DFT results

baddeleyite (ZrO<sub>2</sub>), Si–C defect pair (Si<sub>Zr</sub>–C<sub>O</sub>), charge +1, spin 1/2, on the O site with 4 Zr at a mean 2.21 Å, about C1 symmetry, nucleus: O with 3 Zr at 2.07 to 2.14 Å, 2.74 Å from the atom with the most spin by r2SCAN on HSE06 geometries (remark: this charge is never the stable one; in a test radical the isotropic part was over 25% off the all-electron value) => ¹⁷O A<sub>iso</sub> -14.7 MHz, electron–nuclear dipolar coupling constant T for ¹⁷O (A∥ = A<sub>iso</sub> + 2T) -3.55 MHz
alpha-Al2O3 in R-3c, La on Al's site next to interstitial O, charge +1, spin 1/2, about C1 symmetry, nucleus: O with 1 O at 1.32 Å, 2 Al at 1.89 to 2.09 Å and 1 La at 2.61 Å, 1.32 Å from the atom with the most spin by PBEsol on HSE06 geometries => ¹⁷O A<sub>iso</sub> -11.4 MHz, electron–nuclear dipolar coupling constant T for ¹⁷O (A∥ = A<sub>iso</sub> + 2T) -47.8 MHz, eQV_zz/h at the ¹⁷O nucleus -13.9 MHz, site spin magnetisation (Voronoi-cell integration) 0.262 electrons
monoclinic HfO<sub>2</sub>, S–In defect pair (S<sub>O</sub>–In<sub>Hf</sub>), charge 0, spin 1/2, on the O site with 3 Hf at a mean 2.08 Å, about C1 symmetry, nucleus: O with 3 Hf at 2.08 to 2.14 Å, 2.99 Å from the atom with the most spin by HSE (remark: this charge is never the stable one) => ¹⁷O A<sub>iso</sub> -7.05 MHz, electron–nuclear dipolar coupling constant T for ¹⁷O (A∥ = A<sub>iso</sub> + 2T) -4.14 MHz, eQV_zz/h at the ¹⁷O nucleus 1.88 MHz, nuclear quadrupole coupling asymmetry η 0.56, site spin magnetisation (Voronoi-cell integration) 0.028 electrons, local s-channel spin population (PAW-sphere projection) 0.001 electrons
HfZrO4 in Pc, La on Zr's site next to Ta on Hf's site, polar orthorhombic phase, Hf and Zr in alternate (001) planes, charge -1, spin 1/2, about C1 symmetry, nucleus: O with 1 Ta at 2.14 Å, 2 Zr at 2.14 to 2.29 Å and 1 Hf at 2.20 Å, 2.14 Å from the atom with the most spin by PBEsol on HSE06 geometries => ¹⁷O A<sub>iso</sub> 1.80 MHz, electron–nuclear dipolar coupling constant T for ¹⁷O (A∥ = A<sub>iso</sub> + 2T) -2.74 MHz, site spin magnetisation (Voronoi-cell integration) 0.035 electrons